First-principles data

Al(C2H5)3_ad on the CoAl(110) facet terminated by both Al and Co in the presence of 14.3 preadsorbed aluminum atoms per nm², lateral cell area: 0.91 nm² by RPBE//rev-vdW-DF2 (remark: the same calculation in rev-vdW-DF2 missed its lab check on clean surfaces; an adsorbed state may be short-lived; it may split as it lands) => ΔE_ads (negative for stable adsorption) -0.56 eV, change in E_ads with respect to the pristine surface (positive = less strongly bound) -0.31 eV
protolytic elimination of HCl from PtClI(CO)2 + HI to form PtI2(CO)2 in the gas phase by transition-state theory with Eckart tunneling on PW6B95-D3(BJ)//ωB97X-D3(BJ) (remark: the same calculation in ωB97M-V missed its lab check on rates) => log₁₀ of the rate coefficient in cm³ molecule⁻¹ s⁻¹ at 100 °C in the high-pressure limit -19.8, log₁₀ of the rate coefficient in cm³ molecule⁻¹ s⁻¹ at 200 °C in the high-pressure limit -18.6, log₁₀ of the rate coefficient in cm³ molecule⁻¹ s⁻¹ at 300 °C in the high-pressure limit -17.7, log₁₀ of the rate coefficient in cm³ molecule⁻¹ s⁻¹ at 400 °C in the high-pressure limit -17.1
amorphous In-Ga-Zn oxide (In:Ga:Zn = 5:1:6), In atom (bonded to 5 O; 3.90 Å from the defect) at an O vacancy holding two H (charge 0; as one H on metal and a hydroxyl; the missing O was bonded to 2 In and 1 Ga; nearest metals Ga at 1.9 Å, In at 2.3 Å, In at 2.5 Å, Zn at 3.2 Å and Zn at 3.8 Å) by LAK on r2SCAN geometries (remark: such values missed their lab check, which had only other elements; a learned potential made the glass; it may ionize in a larger cell; the sign means little, as η is near 1) => indium-115 quadrupolar coupling C_Q -398 MHz
molecular N2 at an interstitial site in a-Ga-Zn-O (Ga:Zn atomic ratio 1:5), EF at the CBM, relative to N2 gas by HSE06 (relaxed in HSE06) (remark: a learned potential made the glass; not checked against measurements; without dispersion) => σ(E_f) across void-adjacent sites for q = 0 0.38 eV
Si monovacancy near the interface between HfSiO4 and Si(001), 8.6 Å into the silicon beneath its HfSiO4-covered top (001) surface (interface 1), position bonded to 4 Si by r2SCAN meta-GGA (remark: one site in one model; the defect moves or rebonds away from this site; not converged with the cell's size; the same calculation in HSE06 missed its lab check) => (0/-1) charge transition level above the Si VBM 0.40 eV
reduced-density amorphous InGaZnO4 (ρ = 4.75 g cm⁻³), In atom (with a share of the trapped electrons; neighbours O at 2.11, 2.15, 2.15 and 2.17 Å; nearest metal Ga at 3.03 Å; 2.01 Å from the defect) at an O vacancy (charge 0; the missing O was bonded to 2 In and 1 Ga; nearest metals Ga at 1.4 Å, In at 2.0 Å, In at 2.0 Å, Ga at 3.1 Å and Zn at 3.1 Å) by r2SCAN meta-GGA (remark: a learned potential made the glass) => s-electron gain inside the atomic sphere vs. the same atom with no defect 0.06
non-crystalline Ga-Zn oxide of metal composition Ga:Zn = 5:1, Ga atom (bonded to 4 O; 3.09 Å from the defect) at an O vacancy (charge +2; the missing O was bonded to 3 Ga; nearest metals Ga at 2.2 Å, Ga at 2.5 Å, Ga at 2.6 Å, Ga at 3.1 Å and Zn at 3.1 Å) by r2SCAN meta-GGA (remark: such values missed their lab check; a learned potential made the glass) => C_Q (e²qQ/h) of ⁷¹Ga 13.6 MHz, ηQ 0.40
Si–C bond-breaking reaction in NH3-assisted aqueous hydrolysis of a low-k organosilicate, modeled by the Si(OH)F2-CH3 cluster, 3 extra explicit H2O, [etchant] = 1 M, associative pathway by ωB97M-V/SMD//B3LYP-D4 (remark: this method missed its lab check) => Eel(reactant complex) − Eel(separated reactants) -52.8 kJ/mol, electronic energy of the first transition structure (Si–O formation accompanied by H transfer) measured from the reactants at infinite separation -13.1 kJ/mol, ΔE_elec of the intermediate (adduct) vs. separated reactants -69.9 kJ/mol, electronic energy ΔEel of the second TS (H transfer with rupture of the Si–C bond) referenced to the infinitely separated reactants 87.2 kJ/mol, electronic energy of the exit-channel complex relative to the separated-reactant asymptote -135.9 kJ/mol
oxidation of the In–As bond in the InAs cluster model InCl2(H2O)-AsH2 by Br2 in aqueous solution, explicit solvation by 3 extra H2O, etchant conc. 1 M, nonconcerted oxidation, alternate mechanism to the lowest found by ωB97M-V/SMD//B3LYP-D4 (remark: this method missed its lab check; rough, as a constrained structure stands in for a saddle; the metal has fewer neighbors than in many solids, so may react far more easily than its film; the metal may hold too few waters; ωB97M-V's barriers on metals are below measured ones) => overall free-energy barrier ΔG‡ (25 °C, largest climb from the reactants or any earlier minimum) 15.8 kJ/mol
(1-102)-oriented α-Al2O3 with 1.6 HF/nm² adsorbed on a previously adsorbate-free surface, A = 1.22 nm² per surface cell by HSE06//r2SCAN+rVV10 => E_VBM − E_vac for the upper half of the slab -7.94 eV, lowest unoccupied eigenvalue of the upper half of the slab, aligned to the vacuum level -1.89 eV
reaction HCHO* → CH2* + O* on Ru(0001) precovered with 1.3 COD per nm², 1.59 nm² cell, cod: 1,5-cyclooctadiene by r2SCAN+rVV10//rev-vdW-DF2 (remark: the same calculation in rev-vdW-DF2 missed its lab check on clean surfaces' barriers; any barrier to entering the layer is left out) => Ea,app (from the gas-phase reactant) -0.70 eV
the aqueous cleavage of the Ge-F bond of Ge(OH)3-F by HF with H3O⁺, 3 further explicit waters, etchant at 1 mol/L, its parts already together, associative path by ωB97M-V/C-PCM//B3LYP-D4 (remark: this method missed its lab check) => relative Gibbs energy of the pre-reactive complex (25 °C, separated reactants as zero) 33.0 kJ/mol, free energy of TS1 (Ge–F formation with H transfer) relative to the isolated reactants at 25 °C 37.0 kJ/mol, Gibbs free energy of the intermediate (adduct) relative to the separated reactants at 25 °C 19.9 kJ/mol, ΔG‡ of the second TS (Ge–F scission with H transfer, 25 °C) measured from the separated reactants 34.3 kJ/mol, Gibbs free energy of the product complex relative to the separated reactants at 25 °C 34.7 kJ/mol